With r2SCAN, we obtain for a Zn atom (neighbours O at 1.95, 1.99, 2.05 and 2.13 Å; H at 1.69 Å; nearest metal Ga at 2.89 Å; 1.69 Å from the defect) at interstitial H (charge -1; as H on metal; nearest metals Zn at 1.7 Å, In at 1.8 Å, Ga at 2.9 Å, Zn at 3.0 Å and In at 3.2 Å) in non-crystalline InGaZnO4 (remark: such values missed their lab check; a learned potential made the glass; usually not the lowest form at this charge; includes a lasting rearrangement of the glass) a nuclear quadrupole coupling constant C_Q of ⁶⁷Zn of 15.8 MHz and an EFG asymmetry parameter η of 0.48. Calculations on a Zn atom (bonded to 4 O; 3.53 Å from the defect) at an O vacancy holding one H (charge -1; as H on metal; the missing O was bonded to 2 Ga and 1 Zn; nearest metals Ga at 1.7 Å, Ga at 1.9 Å, Zn at 2.4 Å, Ga at 2.6 Å and Ga at 3.7 Å) in a-In–Ga–Zn–O with cation ratio In:Ga:Zn = 2:1:1 with r2SCAN (remark: such values missed their lab check; a learned potential made the glass; the structure isn't a minimum in HSE06; metals trap two of the electrons, and in HSE06 such forms are almost never as stable as charge +1) yield a nuclear quadrupole coupling constant C_Q of ⁶⁷Zn of 31.3 MHz and an EFG asymmetry parameter η of 0.06. Calculations on a Zn atom (bonded to 4 O; 2.96 Å from the defect) at interstitial H (charge -1; as a hydroxyl; nearest metals Zn at 2.5 Å, Zn at 2.6 Å, Zn at 2.7 Å, Zn at 3.0 Å and Zn at 3.0 Å) in amorphous oxide of Ga and Zn in the atomic ratio 1:5 with LAK on r2SCAN geometries (remark: such values missed their lab check; a learned potential made the glass; it may ionize in a larger cell; metals trap two of the electrons, and in HSE06 such forms are almost never as stable as charge +1) yield a nuclear quadrupole coupling constant C_Q of ⁶⁷Zn of 27.9 MHz. Calculations on a Zn atom (bonded to 4 O; 3.51 Å from the defect) at interstitial H (charge -1; as H on metal; nearest metals Zn at 1.7 Å, Zn at 1.7 Å, In at 2.6 Å, Zn at 2.8 Å and Zn at 3.0 Å) in amorphous oxide of In and Zn in the atomic ratio 1:3 with LAK on r2SCAN geometries (remark: such values missed their lab check; a learned potential made the glass; usually not the lowest form at this charge; includes a lasting rearrangement of the glass) yield a nuclear quadrupole coupling constant C_Q of ⁶⁷Zn of 12.7 MHz.